{"formula": "a-SiO2 (4.1 OH/nm²)", "case": "band of the antisymmetric Hf-Cl stretch of Cl bonded to Hf (one mode per cell) at the reacting site before the step O-H* + O-HfCl3* → (O)2HfCl2* + HCl (earlier: HfCl4 binds at O-H and loses Cl as HCl), 1.5 nm² per periodic cell", "xc": "rev-vdW-DF2", "remark": "not checked against measurements; one small patch, and a learned potential made the glass; less sure, as it couples to atoms that were held", "infrared intensity (per cell, field normal to the surface) [km/mol]": 2.3}
{"formula": "fully H-covered Si(110) surface (one terminal H per first-layer Si)", "case": "band of the symmetric Mo-O stretch of O bonded to Mo (one mode per cell) at the reacting site after the step Si-H* + MoO2Cl2 → Si-MoO2Cl* + HCl, 1.3 nm² per periodic cell", "xc": "r²SCAN+rVV10", "remark": "not checked against measurements; this method's intensities are noisy on Si and Ge, and weak ones by twofold or more; the product may have lower forms", "infrared intensity (per cell, field normal to the surface) [km/mol]": 14}
{"formula": "β-Si3N4(0001) with NH2 and NH coverages of 6.0 and 6.0 nm⁻²", "case": "band of the skeletal bend at CH bonded to two C and Hf (the lower in wavenumber of 2 such; 2 modes per cell) at the reacting site after the step N-H* + HfCp(NMe2)3 → N-Hf(C5H5)(NMe2)2* + HNMe2, 1.5 nm² per periodic cell", "xc": "r²SCAN+rVV10", "remark": "not checked against measurements; the product may have lower forms", "infrared intensity (per cell, field normal to the surface) [km/mol]": 0.1}